Calculated properties

Formula  System  Functional  Remark  Result
gaseous MoEtCl4⁻  triplet, anion of: tetrachloro(ethyl)molybdenum  ωB97X-D3(BJ)  -  Mo-C distance (center to ligand) 2.084 Å; shortest Mo-Cl distance (center to ligand) 2.279 Å; longest Mo-Cl distance (center to ligand) 2.395 Å; smallest C-Mo-Cl angle 87 degrees; largest C-Mo-Cl angle 119 degrees; smallest Cl-Mo-Cl angle 91 degrees
reaction SiI2(a) → SiI(a) + I(a) on PtSi(011), Si termination, b < a < c axis convention  -  RPBE//rev-vdW-DF2  not checked against measurements  reaction energy (each species adsorbed separately) -0.61 eV
rutile GeO2  H–vacancy defect pair (H_i–V_Ge), lowest-energy configuration for each charge state  HSEsol  not checked against measurements  relaxation volume (charge -2, Fermi level at the valence band top) 5.5 Å³; relaxation volume (charge -2, Fermi level at the conduction band bottom) -11.1 Å³
adsorbate-free Cu(111) surface  ordered monolayer of the sulfonic acid C10H5F17O3S (R-SO3H → RSO3* + ½ H2, R = 1H,1H,2H,2H-perfluorodecyl), 3.04 molecules/nm², 1 per cell  r2SCAN+rVV10 on rev-vdW-DF2 geometries  not checked against measurements  reaction energy per molecule (from the uncoated surface and the gas, negative if favourable) -2.10 eV; work function of the uncoated surface 4.94 eV
hydrogen loss from adsorbed SiH4 (SiH4* → SiH3* + H*) on the Si-terminated C54-TiSi2(111) slab carrying 4.4 preadsorbed CH3CH(CH3)O/nm²  supercell area of 1.36 nm²  r2SCAN+rVV10//rev-vdW-DF2  the same calculation in rev-vdW-DF2 missed its lab check on clean surfaces' barriers; the layer has a lower arrangement that the search missed; the surface itself rearranges; counts from the reactant's rearranged layer; the top may be too high, as its layer is in a higher form than the reactant's; the search may have missed a lower arrangement of the layer  energy of the transition state relative to the gas-phase reactant 0.56 eV
a-Si2N2O  reaction Si-N + NH3 → Si-NH2 + H-N of one molecule with one Si-N bond, mean of representative bonds, n = 3  r2SCAN+rVV10  this method missed its lab check on reaction energies; a learned potential made the glass; at some sites the attacked bond doesn't fully break  reaction energy (from the free gas and the empty glass, negative if favourable) 1.65 eV
the reaction SiN(C(CH3)(NCH3))(CH3)* → Me-amd* + Si* on Co/Si-terminated CoSi(100)  Me-amd: N,N'-dimethylacetamidinate  optB88-vdW//rev-vdW-DF2  not checked against measurements  reaction energy (each species adsorbed separately) -0.53 eV
the gas-phase ion-pair formation e⁻ + Al(iPr) → Al⁺ + iPr⁻ + e⁻  -  ωB97M-V//ωB97X-D3(BJ)  not checked against measurements  thermochemical threshold energy at 0 K 8.56 eV